Calculations on an O atom (bonded to 2 Ga and 2 Zn; 3.50 Å from the defect) at interstitial H (charge -1; as a hydroxyl; nearest metals Zn at 2.3 Å, Zn at 2.5 Å, Zn at 2.6 Å, Zn at 2.6 Å and Ga at 2.8 Å) in amorphous Ga-Zn oxide (Ga:Zn = 1:1) with r2SCAN meta-GGA (remark: such values missed their lab check; a learned potential made the glass; metals trap two of the electrons) yield an electric quadrupole coupling constant C_Q of the O-17 nucleus of 3.44 MHz and an EFG asymmetry parameter η of 0.50.
Calculations on an O atom (bonded to 4 In; 3.46 Å from the defect) at interstitial H (charge -1; as a hydroxyl; nearest metals In at 2.6 Å, In at 2.7 Å, In at 2.8 Å, In at 3.5 Å and In at 3.6 Å) in am-In$_2$O$_3$ with LAK on r²SCAN geometries (remark: such values missed their lab check; a learned potential made the glass; the structure isn't a minimum in HSE06; it may ionize in a larger cell; metals trap two of the electrons, and in HSE06 such forms are almost never as stable as charge +1; includes a lasting rearrangement of the glass) yield an electric quadrupole coupling constant C_Q of the O-17 nucleus of 0.96 MHz.
Calculations on an O atom (bonded to 1 Ga and 3 Zn; 3.02 Å from the defect) at interstitial H (charge -1; as a hydroxyl; nearest metals Zn at 2.3 Å, Zn at 2.4 Å, Ga at 2.5 Å, Ga at 2.6 Å and Zn at 2.7 Å) in amorphous In-Ga-Zn oxide (In:Ga:Zn = 2:3:1) with r2SCAN meta-GGA (remark: such values missed their lab check; a learned potential made the glass; metals trap two of the electrons, and in HSE06 such forms are almost never as stable as charge +1) yield an electric quadrupole coupling constant C_Q of the O-17 nucleus of -2.13 MHz and an EFG asymmetry parameter η of 0.73.
With LAK on r²SCAN geometries, we obtain for an O atom (bonded to 3 In and 1 Ga at 1.99 to 2.20 Å) in amorphous indium gallium oxide with an atomic In:Ga ratio of 1:2 (defect-free, quenched sample 4) (remark: such values missed their lab check; a learned potential made the glass) an electric quadrupole coupling constant C_Q of the O-17 nucleus of -1.28 MHz.
Calculations on an O atom (bonded to 1 In and 3 Zn; 3.41 Å from the defect) at an O vacancy (charge 0; the missing O was bonded to 1 In, 1 Ga and 1 Zn; nearest metals Ga at 1.6 Å, Zn at 1.8 Å, In at 2.5 Å, Zn at 3.2 Å and Ga at 3.3 Å) in amorphous In-Ga-Zn-O (In:Ga:Zn = 1:2:1) with HSE06 on r²SCAN geometries (remark: such values missed their lab check; a learned potential made the glass) yield an electric quadrupole coupling constant C_Q of the O-17 nucleus of 3.24 MHz.
Calculations on an O atom (bonded to 3 In and 1 Zn; 3.97 Å from the defect) at interstitial H (charge +1; as a hydroxyl; nearest metals Ga at 2.6 Å, In at 2.7 Å, In at 2.8 Å, In at 2.9 Å and Zn at 3.3 Å) in amorphous In-Ga-Zn-O (In:Ga:Zn = 5:1:6) with HSE06 on r²SCAN geometries (remark: such values missed their lab check; a learned potential made the glass) yield an electric quadrupole coupling constant C_Q of the O-17 nucleus of 3.92 MHz.
Calculations on an O atom (bonded to 2 In and 2 Ga; 3.97 Å from the defect) at an O vacancy holding one H (charge -1; as H on metal; the missing O was bonded to 2 In and 1 Ga; nearest metals Ga at 1.9 Å, In at 2.1 Å, In at 2.3 Å, In at 3.2 Å and Ga at 3.3 Å) in amorphous indium gallium oxide with an atomic In:Ga ratio of 2:1 with r2SCAN meta-GGA (remark: such values missed their lab check; a learned potential made the glass; metals trap two of the electrons, and in HSE06 such forms are almost never as stable as charge +1) yield an electric quadrupole coupling constant C_Q of the O-17 nucleus of -1.94 MHz and an EFG asymmetry parameter η of 0.62.
With LAK on r²SCAN geometries, we obtain for an O atom (bonded to 3 Ga; to 4 Ga without the defect; 2.64 Å from the defect) at an O vacancy holding two H (charge +2; as one H on metal and a hydroxyl; the missing O was bonded to 3 Ga; nearest metals Ga at 1.6 Å, Ga at 2.6 Å, Ga at 3.0 Å, Ga at 3.3 Å and Ga at 3.3 Å) in amorphous gallium zinc oxide with an atomic Ga:Zn ratio of 5:1 (remark: such values missed their lab check; a learned potential made the glass) an electric quadrupole coupling constant C_Q of the O-17 nucleus of 3.59 MHz.
Calculations on an O atom (bonded to 2 In and 2 Zn; 3.39 Å from the defect) at an O vacancy holding one H (charge +1; as H on metal; the missing O was bonded to 3 In and 1 Zn; nearest metals In at 2.0 Å, In at 2.3 Å, Zn at 2.6 Å, In at 2.7 Å and In at 3.6 Å) in amorphous indium zinc oxide with an atomic In:Zn ratio of 1:3 with LAK on r²SCAN geometries (remark: such values missed their lab check; a learned potential made the glass) yield an electric quadrupole coupling constant C_Q of the O-17 nucleus of 2.52 MHz.
With LAK on r²SCAN geometries, we obtain for an O atom (bonded to 3 In and 2 Ga at 2.00 to 2.59 Å) in amorphous In-Ga oxide (In:Ga = 3:1) (defect-free, quenched sample 7) (remark: such values missed their lab check; a learned potential made the glass) an electric quadrupole coupling constant C_Q of the O-17 nucleus of 2.20 MHz.
With LAK on r²SCAN geometries, we obtain for an O atom (bonded to 1 In, 1 Ga and 1 Zn at 1.82 to 2.14 Å) (the higher in coupling of 2 such) in amorphous In-Ga-Zn-O (In:Ga:Zn = 3:2:1) (defect-free, quenched sample 6) (remark: such values missed their lab check; a learned potential made the glass; the sign means little, as η is near 1) an electric quadrupole coupling constant C_Q of the O-17 nucleus of 4.33 MHz.
With r2SCAN meta-GGA, we obtain for an O atom (bonded to 3 In; 3.28 Å from the defect) at an O vacancy (charge 0; the missing O was bonded to 3 In and 1 Ga; nearest metals Ga at 1.6 Å, In at 2.1 Å, In at 2.3 Å, In at 2.6 Å and In at 3.2 Å) in amorphous indium gallium oxide with an atomic In:Ga ratio of 1:1 (remark: such values missed their lab check; a learned potential made the glass; the sign means little, as η is near 1) an electric quadrupole coupling constant C_Q of the O-17 nucleus of -4.47 MHz and an EFG asymmetry parameter η of 0.97.